First-principles data

Within HSE06-D3(BJ)//r2SCAN+rVV10, the reaction RuCpEt(CO)2 → Ru(C5H5)Et(CO)* + CO (RuCpEt(CO)2 = dicarbonyl(cyclopentadienyl)(ethyl)ruthenium) on Si(100)-(2×1), with one H on each dimer atom (1.18 nm² cell) (remark: r2SCAN+rVV10 missed its lab check on barriers; a lower path may exist) is found to have an activation energy from the adsorbed state of 2.40 eV and a transition-state level, with the zero of energy at the separated reactants of 1.77 eV.
The etch step (*O)3SiF + H(g) → (*O)2SiF• + *OH (H• breaking the Si-O back bond, from the O side) on amorphous SiO2 surface with 4.1 OH nm⁻² (bonded neighbors of one Si in the initial state: F (1.58 Å), O (1.60 Å), O (1.61 Å), O (1.63 Å), lateral cell area 1.45 nm²) was studied in RPBE//r2SCAN+rVV10 (remark: r2SCAN+rVV10 missed its lab check on barriers; one patch of a glass that a learned potential made; one site of one small amorphous model; semilocal DFT tends to lower or remove radicals' barriers; the reference surface relaxed to a lower form; the surface is metastable, as it has a lower form), where its activation barrier relative to the adsorbed state equals 1.09 eV, its relative energy of the transition state, with the separated reactants as zero equals 1.26 eV, its reverse barrier equals 1.82 eV and its Ea,overall (largest rise from any state to a later one) equals 1.26 eV.
The etch step (*Ge)2(*SiH)GeH + H2O(g) → (*Ge)2(*SiH)Ge(OH) + H2(g) (H2O replacing H) on Si0.5Ge0.5(100)-(2×1), with one H on each dimer atom (1.22 nm² cell) was studied in RPBE//r2SCAN+rVV10 (remark: r2SCAN+rVV10 missed its lab check on barriers; one random arrangement of the alloy), where its activation barrier relative to the adsorbed state equals 1.61 eV, its relative energy of the transition state, with the separated reactants as zero equals 1.70 eV, its reverse barrier from the adsorbed products equals 1.51 eV and its max_(i<j) (Ej − Ei) along the reaction path, including desorption equals 1.70 eV.
Within r2SCAN on r2SCAN+rVV10 geometries, the reaction Al-O + H2O → Al-OH + H-O of one molecule with one Al-O bond in amorphous Al2O3 (at one 1.83 Å bond picked for a low transition state and for a low product, with the attacked Al bonded to 5 O, and the leaving O to 3 Al at angles of 118° and 148° to the bond) (remark: barely checked against measurements; a learned potential made the glass; other bonds change too; probably about 0.2 eV too low, to judge by coupled cluster on molecules; the search is unsure in glasses with a metal) is found to have an activation energy relative to the molecule's lowest-energy state next to the bond of 0.11 eV.
The reaction N-Zr(C5H5)(NMe2)2* + NH3 → N-Zr(C5H5)(NH2)(NMe2)* + HNMe2 (co-reactant's ligand exchange; following N-H* + ZrCp(NMe2)3 → N-Zr(C5H5)(NMe2)2* + HNMe2; the grafted Zr is bonded to one NH of the surface) on β-Si3N4 (0001) surface with NH2 and NH densities of 6.0 and 6.0 nm⁻², respectively (1.50 nm² surface cell) was studied in ωB97M-V//r2SCAN+rVV10 with a CCSD(T) cluster correction (remark: r2SCAN+rVV10 missed its lab check on barriers), where its activation barrier relative to the adsorbed state equals 0.83 eV, its ΔE‡ measured from the infinitely separated reactants equals 0.47 eV, its reverse barrier from the adsorbed products equals 0.46 eV and its ΔE‡_overall, largest rise from any state to a subsequent one, desorption step included equals 0.83 eV.